Computed values

Compound  Space group  Method  Calculated band gap [eV]  measured
tetragonal cadmium lead selenide CdPbSe2  P-4m2, tetragonal  PBEsol  0.66  -
rock-salt strontia  -  GW (G₀W₀@PBE)  5.06  band gap = 5.9 eV (rock-salt)